Computed values

Task: estimate the rev-vdW-DF2//r2SCAN+rVV10 result for the reaction SbH3(g) → SbH2* + H* (dissociative adsorption) at the two atoms of one dimer (bare Ge and bare Ge) on clean germanium (001) surface with a 2×1 reconstruction (2.56 nm² cell) (remark: r2SCAN+rVV10 missed its lab check on barriers; a barrierless path may exist).
Answer: activation barrier (from the adsorbed state) 0.62 eV, transition-state energy (relative to the separated reactants) -0.01 eV and reverse barrier 1.58 eV

Task: estimate the ωB97M-V//r2SCAN+rVV10 with a CCSD(T) cluster correction result for the reaction H(g) + NH2* → NH* + H2(g) (abstraction by a radical) at a surface C atom at a step's edge on otherwise H-covered 4H-SiC(0001) with bilayer steps (a neighbouring C bears H, 2.62 nm² cell) (remark: r2SCAN+rVV10 missed its lab check on barriers).
Answer: activation barrier (from the adsorbed state) 0.34 eV, transition-state energy (relative to the separated reactants) 0.32 eV, reverse barrier (from the adsorbed products) 0.91 eV and overall barrier (largest rise from any state to a later one, desorption included) 0.34 eV